Calculated properties

GGA-PBE run on cubic ordered NaTa₀.₂₅Nb₀.₇₅O₃ (space group Im3̄m) (remark: doubtful: it includes the strain energy of another functional's geometry) finished: formation energy from the elements = -2.52 eV per atom
MACE-MPA-0 (machine-learned potential) run on cubic ordered Cd₀.₂₅Hg₀.₇₅Te (space group P4̄3m) finished: formation energy from the elements = -0.27 eV per atom
PBEsol+D3(BJ) run on orthorhombic ordered ZnS₀.₆Se₀.₂Te₀.₂ (space group Imm2) (remark: doubtful: it includes the strain energy of another functional's geometry) finished: formation energy from the elements = -0.59 eV per atom
PET-MAD-S 1.6 (machine-learned potential) run on Zn2C (space group P42/mnm) finished: formation energy from the elements = 0.53 eV per atom
GGA-PBEsol run on Nb2Si3C5 (space group Imm2) finished: formation energy from the elements = 0.16 eV per atom
GGA-PBEsol run on monoclinic ZnMg₂ (space group C2/c) (remark: doubtful: it includes the strain energy of another functional's geometry) finished: formation energy from the elements = -0.01 eV per atom
BLYP run on monoclinic magnesium metavanadate (MgV₂O₆) (space group C2/m) (remark: doubtful: it includes the strain energy of another functional's geometry) finished: formation energy from the elements = -2.68 eV per atom
GGA-PBE run on rhombohedral ordered La₂Hf₀.₅Ti₁.₅O₇ (space group R3̄m) (remark: doubtful: it includes the strain energy of another functional's geometry) finished: formation energy from the elements = -3.32 eV per atom
optB86b-vdW run on orthorhombic Pt₂RhIrO₈ (space group Immm) (remark: doubtful: it includes the strain energy of another functional's geometry) finished: formation energy from the elements = -0.81 eV per atom
GGA-PBE run on monoclinic potassium aurate(III) (KAuO₂) (space group P2₁/c) finished: formation energy from the elements = -0.78 eV per atom
SevenNet-0 (machine-learned potential) run on monoclinic ordered Sc₀.₆Ga₀.₄N (space group C2/m) finished: formation energy from the elements = -1.21 eV per atom
PET-OMat-S+D3(BJ) (machine-learned potential) run on hexagonal tungsten(IV) sulfide (WS₂) (space group P6₃/mmc), two-dimensional crystal, 1-layer finished: formation energy from the elements = -0.86 eV per atom
SevenNet-0 (machine-learned potential) run on SnGeSi14 (space group R3) finished: formation energy from the elements = 0.21 eV per atom
GGA-PBEsol run on LiNbO3-type manganese metastannate (remark: not the ground state) finished: formation energy from the elements = -1.52 eV per atom
PET-OMat-S (machine-learned potential) run on tetragonal TiZrHfN₃ (space group I4mm) finished: formation energy from the elements = -1.78 eV per atom
vdW-DF-C09 run on hexagonal Co₂Rh (space group P6̄m2) (remark: doubtful: it includes the strain energy of another functional's geometry) finished: formation energy from the elements = 0.09 eV per atom